Simulation summary

At the PET-OMat-S+D3(BJ) (machine-learned potential) level, ordered HfS₀.₅Se₁.₅ [P3m1, #156] shows a heat of formation of -1.43 eV atom⁻¹. At the PET-MAD-S 1.6+D3(BJ) (machine-learned potential) level, Mo₂S₂SeTe [P3m1, #156] ([112̄0] axis strained by +2%, remaining dimensions unchanged) shows a total energy per atom referenced to zero strain of 4.501 meV per atom and a uniaxial stress σ (positive in tension) of 3.488 GPa. At the DFT-r2SCAN level, WMo3N4 [P63mc] (at 5 GPa) shows a density of states N(E) averaged over approximately E_F ± 0.4 eV of 0.375 states/eV per atom. At the DFT-HSE06 level, ordered Sn₀.₂Ge₀.₈Te [I4/mmm, #139] shows a calculated minimum direct energy gap of 0.327 eV. At the DFT-PBEsol level, NbIrCoNi [Pmmm] shows a ρ of 13.07 g/cm^3, a nearest-neighbor distance averaged over all atoms of 2.602 Å, a cell length a of 3.667 Å, a lattice parameter b of 3.691 Å, a c lattice constant of 3.779 Å and an average distance from the Ir site to its 12 nearest neighbors of 2.625 Å. According to GW (G0W0 from PBE), cubic BaTiO3 [Pm-3m] has a calculated E_gap of 3.03 eV. As measured, BaTiO3 (Pm-3m) has a band gap of 3.41 eV (thermal gap from high-temperature equilibrium conductivity (above 600 C), conductivity minimum vs PO2). At the DFT-r2SCAN level, PtNiSi₂ [Pmc2₁, #26] (at a pressure of 5 GPa) shows a density of states N(E) averaged over approximately E_F ± 0.2 eV of 0.211 states/eV per atom. At the DFT-r2SCAN level, InAlAsSb [R3m, #160] shows a V/N of 28.9 Å^3/atom. According to DFT-PBE, Pb₃Si [R3m, #160] has a density of states N(E) averaged over approximately E_F ± 0.2 eV of 0.296 states/eV per atom, a Hill-averaged shear modulus G_H of 11.64 GPa, a Hill-averaged Young's modulus of 31.11 GPa, an elastic tensor component C11 of 47.43 GPa, an elastic tensor component C12 of 23.64 GPa and an elastic tensor component C13 of 22.55 GPa. According to DFT-PBEsol, MnPb [P2₁3, #198] (remark: doubtful) has a density of states N(E) averaged over approximately E_F ± 0.2 eV of 0.943 states/eV per atom. At the revTPSS level, CoNiB2 [Pmn21] shows a density of states N(E) averaged over approximately E_F ± 0.2 eV of 0.439 states/eV per atom. According to MS2, MnZn₆ [Cmmm, #65] has a V/N of 14.6 Å^3/atom.